DFT results

According to hybrid DFT (HSE06), CsKNa2Te2 (P4mm) has a calculated lowest direct bandgap of 2.733 eV.
According to HSE06+D3, elemental chlorine (#14) (under an applied pressure of 4.5 GPa) has a min. optical phonon freq. at Γ (imag. as negative) of 101.3 cm^-1.